crystal & symmetry & system & functional & remark & result & observed \\
\hline
Al$_3$B$_{16}$Dy$_4$Mg & Pmm2, No. 25 & (110) face & DFT (r2SCAN) & - & surface energy γ 2.23 J/m^2 & - \\
BaP$_2$S$_6$Sn & P2$_1$, No. 4 & - & DFT (r2SCAN) & - & magnetic moment 0.00 Bohr magnetons per atom & - \\
AlBaF$_7$Mn & C2/c, No. 15 & - & r²SCAN+U & - & crystal density 4.53 g/cm³; energy above the convex hull of competing phases -5 meV/atom & - \\
Ba3GaN3 & R-3c & - & DFT (r2SCAN) & - & calculated smallest valence-to-conduction band separation at the same k-point 0.49 eV & - \\
O$_2$Ti-II & - & (121) face & DFT (r2SCAN) & - & surface energy γ 1.17 J/m^2 & O2Ti (rutile, P42/mnm): mean surface energy 2.2 J/m² (calorimetry) \\
GeRhTc$_8$ & Amm2, No. 38 & - & linear response in r²SCAN & - & λ$_{ep}$ 0.73 & - \\
Ba$_4$NiO$_5$ & P4/nmm, No. 129 & - & DFT (r2SCAN) & without LO-TO splitting & highest phonon wavenumber at q = 0 (without LO–TO splitting) 505 cm⁻¹ & - \\
LaSbTe & Pnma, No. 62 & - & r²SCAN+rVV10 & - & crystal density 6.87 g/cm³; energy above the convex hull of competing phases -97 meV/atom; cohesive energy E$_c$ 4.67 eV per atom; DOS at E$_F$ 0.05 per eV per atom & - \\
CsIrO$_6$Ta & Imma, No. 74 & - & DFT (r2SCAN) & - & crystal density 7.23 g/cm³; energy above the convex hull of competing phases 12 meV/atom; cohesive energy E$_c$ 5.57 eV per atom & - \\
Sr3Mg2CdZn3Sb6 & Cm & - & Meep, on r²SCAN with the gap of HSE06 & - & extinction ratio of the wire-grid polariser at a wavelength of 365 nm 64.8 dB; pass-axis transmittance of the wire grid at 365 nm 58 % & - \\
Ge$_3$Mo$_2$Ti$_3$ & P6$_3$/mcm, No. 193 & - & DFT (r2SCAN) & - & shear modulus G 70 GPa; Young's modulus E 185 GPa & - \\
Mg3N2 & C2/m & - & DFT (r2SCAN) & - & heat of formation -0.81 eV per atom & Mg3N2 (Ia-3): formation enthalpy -110.24 kcal/mol (298.15 K) \\